Simulation summary

PdBa3Br4 in I4/mcm
functional: r2SCAN+rVV10
first-step mass loss due to Br release: 9.5 %